Computed values

Q: What does rev-vdW-DF2 give for an ordered monolayer of the thiol C11H24OS (R-SH → RS* + ½ H2, R = 11-hydroxyundecyl) on pristine Cu(111) (4.55 molecules per square nanometre, with 1 in the computational cell) (remark: not checked against measurements)?
A: The bare-substrate work function is 5.08 eV.